Simulation summary

* amorphous InGaZnO4 of low density (5.24 g/cm³), Zn atom (neighbours O at 1.92, 1.95, 1.95 and 2.20 Å; nearest metal Zn at 2.83 Å), defect-free, quenched sample 8: LAK ΔSCF on r2SCAN geometries (remark: not checked against measurements; a learned potential made the glass) Zn 2p XPS binding energy shift vs. the mean over Zn atoms in the defect-free film -0.12 eV